Calculated properties

At the r2SCAN + SOC level, holes in thallium zirconium fluoride (TlZrF<sub>5</sub>) (P2<sub>1</sub>/c, No. 14) shows a Seebeck coefficient at 300 K (doping 1e+18 per cm³) of 623 μV/K, a Seebeck coefficient at 300 K (doping 1e+19 per cm³) of 426 μV/K, a Seebeck coefficient at 300 K (doping 1e+20 per cm³) of 233 μV/K and a Seebeck coefficient at 300 K (doping 1e+21 per cm³) of 72 μV/K. At the r2SCAN + SOC level, holes in Ag<sub>4</sub>CdGe<sub>2</sub>S<sub>7</sub> (Cc, No. 9) (remark: The undoped crystal's own electrons and holes change the coefficient by 10 μV/K or more up to 10¹⁸ per cm³ at 900 K, and the second set's often at heavier doping and lower temperature too. Those values hang on the gap, and on giving electrons and holes the same relaxation time. r2SCAN usually makes a gap too narrow. HSE06 gives these bands a gap of 1.85 eV) shows a Seebeck coefficient at 300 K (doping 1e+18 per cm³) of 594 μV/K, a Seebeck coefficient at 300 K (doping 1e+19 per cm³) of 397 μV/K, a Seebeck coefficient at 300 K (doping 1e+20 per cm³) of 203 μV/K and a Seebeck coefficient at 300 K (doping 1e+21 per cm³) of 50 μV/K. According to HSE06 + SOC, holes in Ga2AlSb3 (I-4m2) has a Seebeck coefficient at 300 K (doping 1e+18 per cm³) of 400 μV/K, a Seebeck coefficient at 300 K (doping 1e+19 per cm³) of 211 μV/K and a Seebeck coefficient at 300 K (doping 1e+20 per cm³) of 73 μV/K. According to r2SCAN + SOC, holes in 2H delafossite silver indium oxide (remark: The undoped crystal's own electrons and holes change the coefficient by 10 μV/K or more up to 10¹⁸ per cm³ at 600 K and up to 10¹⁹ at 900 K, and the second set's often at heavier doping and lower temperature too. Those values, of which some even have their sign reversed, hang on the gap, and on giving electrons and holes the same relaxation time. r2SCAN usually makes a gap too narrow. HSE06 gives these bands a gap of 1.64 eV) has a Seebeck coefficient at 300 K (doping 1e+18 per cm³) of 785 μV/K, a Seebeck coefficient at 300 K (doping 1e+19 per cm³) of 586 μV/K, a Seebeck coefficient at 300 K (doping 1e+20 per cm³) of 388 μV/K and a Seebeck coefficient at 300 K (doping 1e+21 per cm³) of 188 μV/K. At the HSE06 + SOC level, negative charge carriers (e⁻) in scandium indium oxide (ScInO<sub>3</sub>) (P6<sub>3</sub>/mmc, No. 194) shows a Seebeck coefficient at 300 K (doping 1e+18 per cm³) of -347 μV/K, a Seebeck coefficient at 300 K (doping 1e+19 per cm³) of -163 μV/K and a Seebeck coefficient at 300 K (doping 1e+20 per cm³) of -48 μV/K. According to r2SCAN + SOC, negative charge carriers (e⁻) in potassium tetrabromoplatinate (P4/mmm, No. 123) has a Seebeck coefficient at 300 K (doping 1e+18 per cm³) of -507 μV/K, a Seebeck coefficient at 300 K (doping 1e+19 per cm³) of -312 μV/K, a Seebeck coefficient at 300 K (doping 1e+20 per cm³) of -137 μV/K and a Seebeck coefficient at 300 K (doping 1e+21 per cm³) of -37 μV/K. According to HSE06 + SOC, negative charge carriers (e⁻) in LiH<sub>4</sub>IO<sub>6</sub>·H<sub>2</sub>O (P-1, No. 2) has a Seebeck coefficient at 300 K (doping 1e+18 per cm³) of -463 μV/K, a Seebeck coefficient at 300 K (doping 1e+19 per cm³) of -268 μV/K, a Seebeck coefficient at 300 K (doping 1e+20 per cm³) of -103 μV/K and a Seebeck coefficient at 300 K (doping 1e+21 per cm³) of -21 μV/K. At the r2SCAN + SOC level, electrons in CaMgTe2 (R-3m) shows a Seebeck coefficient at 300 K (doping 1e+18 per cm³) of -506 μV/K, a Seebeck coefficient at 300 K (doping 1e+19 per cm³) of -310 μV/K, a Seebeck coefficient at 300 K (doping 1e+20 per cm³) of -137 μV/K and a Seebeck coefficient at 300 K (doping 1e+21 per cm³) of -51 μV/K. According to r2SCAN + SOC, holes in pyrite-type ruthenium disulphide (remark: The undoped crystal's own electrons and holes change the coefficient by 10 μV/K or more up to 10¹⁸ per cm³ at 600 K and up to 10¹⁹ at 900 K, and the second set's often at heavier doping and lower temperature too. Those values, of which some even have their sign reversed, hang on the gap, and on giving electrons and holes the same relaxation time. r2SCAN usually makes a gap too narrow. HSE06 gives these bands a gap of 1.72 eV) has a Seebeck coefficient at 300 K (doping 1e+18 per cm³) of 760 μV/K, a Seebeck coefficient at 300 K (doping 1e+19 per cm³) of 563 μV/K, a Seebeck coefficient at 300 K (doping 1e+20 per cm³) of 368 μV/K and a Seebeck coefficient at 300 K (doping 1e+21 per cm³) of 197 μV/K. At the r2SCAN + SOC level, holes in magnesium cadmium selenide (MgCdSe<sub>2</sub>) (R3m, No. 160) shows a Seebeck coefficient at 300 K (doping 1e+18 per cm³) of 480 μV/K, a Seebeck coefficient at 300 K (doping 1e+19 per cm³) of 289 μV/K, a Seebeck coefficient at 300 K (doping 1e+20 per cm³) of 141 μV/K and a Seebeck coefficient at 300 K (doping 1e+21 per cm³) of 48 μV/K. According to HSE06 + SOC, holes in gallium aluminum nitride (GaAl<sub>3</sub>N<sub>4</sub>) (Cm, No. 8) has a Seebeck coefficient at 300 K (doping 1e+18 per cm³) of 556 μV/K, a Seebeck coefficient at 300 K (doping 1e+19 per cm³) of 360 μV/K, a Seebeck coefficient at 300 K (doping 1e+20 per cm³) of 184 μV/K and a Seebeck coefficient at 300 K (doping 1e+21 per cm³) of 93 μV/K. At the HSE06 + SOC level, negative charge carriers (e⁻) in CsNa<sub>2</sub>Be<sub>6</sub>(BO<sub>3</sub>)<sub>5</sub> (C2, No. 5) shows a Seebeck coefficient at 300 K (doping 1e+18 per cm³) of -421 μV/K, a Seebeck coefficient at 300 K (doping 1e+19 per cm³) of -229 μV/K and a Seebeck coefficient at 300 K (doping 1e+20 per cm³) of -77 μV/K. According to HSE06 + SOC, holes in GaAl2Sb3 (Cc) has a Seebeck coefficient at 300 K (doping 1e+18 per cm³) of 418 μV/K, a Seebeck coefficient at 300 K (doping 1e+19 per cm³) of 228 μV/K, a Seebeck coefficient at 300 K (doping 1e+20 per cm³) of 76 μV/K and a Seebeck coefficient at 300 K (doping 1e+21 per cm³) of 27 μV/K. According to r2SCAN + SOC, negative charge carriers (e⁻) in Mg<sub>2</sub>(PO<sub>4</sub>)Cl (Pna2<sub>1</sub>, No. 33) has a Seebeck coefficient at 300 K (doping 1e+18 per cm³) of -385 μV/K, a Seebeck coefficient at 300 K (doping 1e+19 per cm³) of -196 μV/K and a Seebeck coefficient at 300 K (doping 1e+20 per cm³) of -60 μV/K. At the HSE06 + SOC level, holes in SnV4O12 (C2) (remark: The holes are so heavy that they may hop rather than move in bands, which the calculation assumes) shows a Seebeck coefficient at 300 K (doping 1e+18 per cm³) of 723 μV/K, a Seebeck coefficient at 300 K (doping 1e+19 per cm³) of 524 μV/K, a Seebeck coefficient at 300 K (doping 1e+20 per cm³) of 328 μV/K and a Seebeck coefficient at 300 K (doping 1e+21 per cm³) of 142 μV/K. At the r2SCAN + SOC level, electrons in Pb(OH)Cl (C2/m) shows a Seebeck coefficient at 300 K (doping 1e+18 per cm³) of -479 μV/K, a Seebeck coefficient at 300 K (doping 1e+19 per cm³) of -284 μV/K, a Seebeck coefficient at 300 K (doping 1e+20 per cm³) of -112 μV/K and a Seebeck coefficient at 300 K (doping 1e+21 per cm³) of -19 μV/K. According to HSE06 + SOC, electrons in PbZrO3 (Cm) has a Seebeck coefficient at 300 K (doping 1e+18 per cm³) of -382 μV/K, a Seebeck coefficient at 300 K (doping 1e+19 per cm³) of -192 μV/K and a Seebeck coefficient at 300 K (doping 1e+20 per cm³) of -58 μV/K. According to r2SCAN + SOC, negative charge carriers (e⁻) in full-Heusler Ba<sub>2</sub>AuSb (remark: The undoped crystal's own electrons and holes change the coefficient by 10 μV/K or more up to 10¹⁹ per cm³ at 900 K, and the second set's often at heavier doping and lower temperature too. Those values hang on the gap, and on giving electrons and holes the same relaxation time. r2SCAN usually makes a gap too narrow. HSE06 gives these bands a gap of 0.90 eV) has a Seebeck coefficient at 300 K (doping 1e+18 per cm³) of -489 μV/K, a Seebeck coefficient at 300 K (doping 1e+19 per cm³) of -294 μV/K, a Seebeck coefficient at 300 K (doping 1e+20 per cm³) of -124 μV/K and a Seebeck coefficient at 300 K (doping 1e+21 per cm³) of -40 μV/K. At the HSE06 + SOC level, holes in LiZnPO4·H2O (Pna21) (remark: The holes are so heavy that they may hop rather than move in bands, which the calculation assumes) shows a Seebeck coefficient at 300 K (doping 1e+18 per cm³) of 757 μV/K, a Seebeck coefficient at 300 K (doping 1e+19 per cm³) of 559 μV/K, a Seebeck coefficient at 300 K (doping 1e+20 per cm³) of 361 μV/K and a Seebeck coefficient at 300 K (doping 1e+21 per cm³) of 163 μV/K. According to HSE06 + SOC, holes in Ag<sub>2</sub>BeGeO<sub>4</sub> (I-4, No. 82) has a Seebeck coefficient at 300 K (doping 1e+18 per cm³) of 779 μV/K, a Seebeck coefficient at 300 K (doping 1e+19 per cm³) of 581 μV/K, a Seebeck coefficient at 300 K (doping 1e+20 per cm³) of 383 μV/K and a Seebeck coefficient at 300 K (doping 1e+21 per cm³) of 188 μV/K. At the HSE06 + SOC level, electrons in Ta2NiSe7 (C2/m) shows a Seebeck coefficient at 300 K (doping 1e+18 per cm³) of -7 μV/K, a Seebeck coefficient at 300 K (doping 1e+19 per cm³) of -7 μV/K, a Seebeck coefficient at 300 K (doping 1e+20 per cm³) of -8 μV/K and a Seebeck coefficient at 300 K (doping 1e+21 per cm³) of -24 μV/K. According to r2SCAN + SOC, holes in indium niobate (Pnc2, No. 30) has a Seebeck coefficient at 300 K (doping 1e+18 per cm³) of 686 μV/K, a Seebeck coefficient at 300 K (doping 1e+19 per cm³) of 487 μV/K, a Seebeck coefficient at 300 K (doping 1e+20 per cm³) of 291 μV/K and a Seebeck coefficient at 300 K (doping 1e+21 per cm³) of 112 μV/K. According to r2SCAN + SOC, holes in As<sub>2</sub>Se<sub>2</sub>S (C2/m, No. 12) (remark: The undoped crystal's own electrons and holes change the coefficient by 10 μV/K or more up to 10¹⁸ per cm³ at 600 K and up to 10¹⁹ at 900 K, and the second set's often at heavier doping and lower temperature too. Those values, of which some even have their sign reversed, hang on the gap, and on giving electrons and holes the same relaxation time. r2SCAN usually makes a gap too narrow. HSE06 gives these bands a gap of 1.08 eV) has a Seebeck coefficient at 300 K (doping 1e+18 per cm³) of 535 μV/K, a Seebeck coefficient at 300 K (doping 1e+19 per cm³) of 341 μV/K, a Seebeck coefficient at 300 K (doping 1e+20 per cm³) of 174 μV/K and a Seebeck coefficient at 300 K (doping 1e+21 per cm³) of 58 μV/K. At the r2SCAN + SOC level, negative charge carriers (e⁻) in Ag<sub>4</sub>HgGe<sub>2</sub>S<sub>7</sub> (Cc, No. 9) shows a Seebeck coefficient at 300 K (doping 1e+18 per cm³) of -268 μV/K, a Seebeck coefficient at 300 K (doping 1e+19 per cm³) of -105 μV/K and a Seebeck coefficient at 300 K (doping 1e+20 per cm³) of -30 μV/K. At the r2SCAN + SOC level, electrons in SrCa3Si2 (Pmc21) (remark: The undoped crystal's own electrons and holes change the coefficient by 10 μV/K or more up to 10¹⁹ per cm³ at 900 K, and the second set's often at heavier doping and lower temperature too. Those values hang on the gap, and on giving electrons and holes the same relaxation time. r2SCAN usually makes a gap too narrow. HSE06 gives these bands a gap of 0.81 eV) shows a Seebeck coefficient at 300 K (doping 1e+18 per cm³) of -364 μV/K, a Seebeck coefficient at 300 K (doping 1e+19 per cm³) of -178 μV/K, a Seebeck coefficient at 300 K (doping 1e+20 per cm³) of -60 μV/K and a Seebeck coefficient at 300 K (doping 1e+21 per cm³) of -42 μV/K. At the HSE06 + SOC level, holes in Cs<sub>2</sub>H<sub>6</sub>TeO<sub>6</sub>Cl<sub>2</sub> (P2<sub>1</sub>/c, No. 14) (remark: The holes are so heavy that they may hop rather than move in bands, which the calculation assumes) shows a Seebeck coefficient at 300 K (doping 1e+18 per cm³) of 766 μV/K, a Seebeck coefficient at 300 K (doping 1e+19 per cm³) of 568 μV/K, a Seebeck coefficient at 300 K (doping 1e+20 per cm³) of 369 μV/K and a Seebeck coefficient at 300 K (doping 1e+21 per cm³) of 168 μV/K. At the HSE06 + SOC level, holes in CaSi2B2O8 (P-1) shows a Seebeck coefficient at 300 K (doping 1e+18 per cm³) of 651 μV/K, a Seebeck coefficient at 300 K (doping 1e+19 per cm³) of 453 μV/K, a Seebeck coefficient at 300 K (doping 1e+20 per cm³) of 255 μV/K and a Seebeck coefficient at 300 K (doping 1e+21 per cm³) of 73 μV/K. According to r2SCAN + SOC, negative charge carriers (e⁻) in barium calcium tin selenide (Ba<sub>2</sub>CaSnSe<sub>4</sub>) (P2/m, No. 10) has a Seebeck coefficient at 300 K (doping 1e+18 per cm³) of -494 μV/K, a Seebeck coefficient at 300 K (doping 1e+19 per cm³) of -301 μV/K, a Seebeck coefficient at 300 K (doping 1e+20 per cm³) of -133 μV/K and a Seebeck coefficient at 300 K (doping 1e+21 per cm³) of -39 μV/K. At the r2SCAN + SOC level, holes in NaI·2H2O (P-1) shows a Seebeck coefficient at 300 K (doping 1e+18 per cm³) of 731 μV/K, a Seebeck coefficient at 300 K (doping 1e+19 per cm³) of 533 μV/K, a Seebeck coefficient at 300 K (doping 1e+20 per cm³) of 336 μV/K and a Seebeck coefficient at 300 K (doping 1e+21 per cm³) of 146 μV/K. At the HSE06 + SOC level, negative charge carriers (e⁻) in copper beryllium gallium selenide (CuBeGaSe<sub>3</sub>) (Cm, No. 8) shows a Seebeck coefficient at 300 K (doping 1e+18 per cm³) of -281 μV/K, a Seebeck coefficient at 300 K (doping 1e+19 per cm³) of -127 μV/K and a Seebeck coefficient at 300 K (doping 1e+20 per cm³) of -73 μV/K. At the HSE06 + SOC level, holes in chalcopyrite BeSnAs<sub>2</sub> shows a Seebeck coefficient at 300 K (doping 1e+18 per cm³) of 376 μV/K, a Seebeck coefficient at 300 K (doping 1e+19 per cm³) of 210 μV/K, a Seebeck coefficient at 300 K (doping 1e+20 per cm³) of 94 μV/K and a Seebeck coefficient at 300 K (doping 1e+21 per cm³) of 34 μV/K. At the HSE06 + SOC level, negative charge carriers (e⁻) in Y(SeO<sub>3</sub>)F (P2<sub>1</sub>/c, No. 14) shows a Seebeck coefficient at 300 K (doping 1e+18 per cm³) of -610 μV/K, a Seebeck coefficient at 300 K (doping 1e+19 per cm³) of -413 μV/K, a Seebeck coefficient at 300 K (doping 1e+20 per cm³) of -228 μV/K and a Seebeck coefficient at 300 K (doping 1e+21 per cm³) of -84 μV/K.